crystal	system	theory	r(Ti–Cl) for the bond being broken [angstrom]	Mayer bond order (MBO) of the Ti–Cl bond being broken	r(H–O) for the bond being broken [angstrom]	Mayer bond order (MBO) of the H–O bond being broken	distance between the Ti and O atoms of the bond being made [angstrom]	Mayer's bond order for the nascent titanium-oxygen bond
the transition state of the gas-phase protolysis Ti(CH3O)Cl3 + CH3OH → Ti(CH3O)2Cl2 + HCl	singlet path	ωB97X-D3(BJ)	2.82	0.39	1.29	0.31	1.89	0.69